Computed values

GaZn₆NiSr₂ (R3̄m) was studied in DFT (r2SCAN), where its mean Bader atomic volume of strontium equals 21.2 Å3, its mean Bader atomic volume of nickel equals 17.1 Å3, its mean Bader atomic volume of zinc equals 19.6 Å3 and its mean Bader atomic volume of gallium equals 24.4 Å3.